Calculations on BiHf15N8 (Imm2) with r2SCAN yield a formation energy of -1.17 eV/atom.